| Compound | Case | Functional | Result |
|---|---|---|---|
| Hf₀.₅Zr₀.₅O₂, tetragonal, S.G. P42/nmc | epitaxially strained to the (101) plane of the polar phase at 0% biaxial strain, in its own lowest-energy orientation, single Hf₁₆Zr₁₆O₆₄ SQS | r2SCAN+rVV10 | mean Bader charge of Hf 2.74 e; mean Bader charge of Zr 2.70 e; mean Bader charge of O -1.36 e |
| HfO₂ in space group Pca2₁ (No. 29) | -3% biaxial strain relative to the polar phase's (101) plane, lowest-energy orientation for this phase | r2SCAN+rVV10 | mean Bader charge of Hf 2.72 e; mean Bader charge of O -1.36 e |